Calculated properties

[r2SCAN] Cu2 Mg3 (P4/mbm): imaginary part of the interband dielectric function at 3 eV = 4.0, imaginary part of the interband dielectric function at 5 eV = 2.3